First-principles data

TiNiAs (#62) (structure optimized with r2SCAN, axes chosen so that c > a > b) was studied in r2SCAN + Boltzmann transport with a constant mean free path (remark: this method missed its lab check; the bands' parts of the mean Hall coefficient nearly cancel, so unequal scattering could change even its sign), where its apparent carrier density from the size of the mean Hall coefficient at 295 K equals 6.63 ×10²² cm⁻³ and its Hall mobility at 295 K per nm of mean free path equals 0.448 cm²/(V s).
Within HSE06 + Boltzmann transport with a constant mean free path, SrZn5 (Pnma) (r2SCAN structure, axes b < c < a) (remark: the same calculation in r2SCAN missed its lab check) is found to have an apparent carrier density from the size of the mean Hall coefficient at 295 K of 1.51 ×10²² cm⁻³ and a Hall mobility at 295 K per nm of mean free path of 2.10 cm²/(V s).
Within r2SCAN + Boltzmann transport with a constant mean free path, Pd3Tl2S2 (R-3m) (r2SCAN structure) (remark: this method missed its lab check; the bands' parts of the mean Hall coefficient nearly cancel, so unequal scattering could change even its sign) is found to have an apparent carrier density from the size of the mean Hall coefficient at 295 K of 1.27 ×10²² cm⁻³ and a Hall mobility at 295 K per nm of mean free path of 2.00 cm²/(V s).
Mo2SbS2 (P21/m) (r2SCAN structure, axes b < a < c) was studied in r2SCAN + Boltzmann transport with a constant mean free path (remark: this method missed its lab check; so anisotropic that a polycrystal's value can lie far from the mean), where its apparent carrier density from the size of the mean Hall coefficient at 295 K equals 1.48 ×10²² cm⁻³ and its Hall mobility at 295 K per nm of mean free path equals 1.51 cm²/(V s).
Within r2SCAN + spin-orbit coupling + Boltzmann transport with a constant mean free path, Zr3O (R32) (r2SCAN structure) (remark: the same calculation in r2SCAN missed its lab check; so anisotropic that a polycrystal's value can lie far from the mean) is found to have an apparent carrier density from the size of the mean Hall coefficient at 295 K of 1.75 ×10²² cm⁻³ and a Hall mobility at 295 K per nm of mean free path of 0.843 cm²/(V s).
Within r2SCAN + Boltzmann transport with a constant mean free path, ZrPt (#63) (r2SCAN cell and atomic positions, with b > c > a) (remark: this method missed its lab check; the lattice has imaginary phonons at 295 K in one or more functionals) is found to have an apparent carrier density from the size of the mean Hall coefficient at 295 K of 2.41 ×10²² cm⁻³ and a Hall mobility at 295 K per nm of mean free path of 1.44 cm²/(V s).
BaRh2P2 (#139) (r2SCAN-relaxed structure) was studied in PBEsol + Boltzmann transport with a constant mean free path (remark: the same calculation in r2SCAN missed its lab check), where its apparent carrier density from the size of the mean Hall coefficient at 295 K equals 5.91 ×10²² cm⁻³ and its Hall mobility at 295 K per nm of mean free path equals 0.785 cm²/(V s).
Sr3In11 (Immm) (r2SCAN structure, axes a < b < c) was studied in r2SCAN + spin-orbit coupling + Boltzmann transport with a constant mean free path (remark: the same calculation in r2SCAN missed its lab check), where its apparent carrier density from the size of the mean Hall coefficient at 295 K equals 8.92 ×10²² cm⁻³ and its Hall mobility at 295 K per nm of mean free path equals 0.317 cm²/(V s).
WC-type molybdenum monocarbide (r2SCAN-relaxed structure) was studied in LAK + Boltzmann transport with a constant mean free path (remark: the same calculation in r2SCAN missed its lab check), where its apparent carrier density from the size of the mean Hall coefficient at 295 K equals 1.25 ×10²² cm⁻³ and its Hall mobility at 295 K per nm of mean free path equals 2.75 cm²/(V s).
Within LAK + Boltzmann transport with a constant mean free path, half-Heusler MgPtSb (#216) (r2SCAN-relaxed structure) (remark: the same calculation in r2SCAN missed its lab check) is found to have an apparent carrier density from the size of the mean Hall coefficient at 295 K of 2.45 ×10²² cm⁻³ and a Hall mobility at 295 K per nm of mean free path of 2.21 cm²/(V s).
Within PBEsol + Boltzmann transport with a constant mean free path, Sr2GeN2 (Cmce) (r2SCAN structure, axes a < b < c) (remark: the same calculation in r2SCAN missed its lab check; its Fermi surface is small, so slight doping could change this greatly; the mean Hall coefficient's sign depends on the scattering that is assumed; so anisotropic that a polycrystal's value can lie far from the mean) is found to have an apparent carrier density from the size of the mean Hall coefficient at 295 K of 0.0638 ×10²² cm⁻³ and a Hall mobility at 295 K per nm of mean free path of 3.10 cm²/(V s).
CaCoSi (P4/nmm) (r2SCAN structure) was studied in r2SCAN + Boltzmann transport with a constant mean free path (remark: this method missed its lab check; without dispersion, so weakly bound layers or chains may lie too far apart), where its apparent carrier density from the size of the mean Hall coefficient at 295 K equals 1.94 ×10²² cm⁻³ and its Hall mobility at 295 K per nm of mean free path equals 1.95 cm²/(V s).
Within r2SCAN + Boltzmann transport with a constant mean free path, C15 TaV2 (#227) (r2SCAN-relaxed structure) (remark: this method missed its lab check) is found to have an apparent carrier density from the size of the mean Hall coefficient at 295 K of 2.22 ×10²² cm⁻³ and a Hall mobility at 295 K per nm of mean free path of 2.97 cm²/(V s).
ScPtSi (#62) (structure optimized with r2SCAN, axes chosen so that c > a > b) was studied in HSE06 + Boltzmann transport with a constant mean free path (remark: the same calculation in r2SCAN missed its lab check; so anisotropic that a polycrystal's value can lie far from the mean), where its apparent carrier density from the size of the mean Hall coefficient at 295 K equals 1.77 ×10²² cm⁻³ and its Hall mobility at 295 K per nm of mean free path equals 1.91 cm²/(V s).
LaNiIn (#189) (r2SCAN-relaxed structure) was studied in HSE06 + Boltzmann transport with a constant mean free path (remark: the same calculation in r2SCAN missed its lab check; so anisotropic that a polycrystal's value can lie far from the mean), where its apparent carrier density from the size of the mean Hall coefficient at 295 K equals 1.52 ×10²² cm⁻³ and its Hall mobility at 295 K per nm of mean free path equals 2.45 cm²/(V s).
ZrGeTe (#129) (r2SCAN-relaxed structure) was studied in PBEsol + Boltzmann transport with a constant mean free path (remark: the same calculation in r2SCAN missed its lab check; so anisotropic that a polycrystal's value can lie far from the mean), where its apparent carrier density from the size of the mean Hall coefficient at 295 K equals 0.463 ×10²² cm⁻³ and its Hall mobility at 295 K per nm of mean free path equals 4.28 cm²/(V s).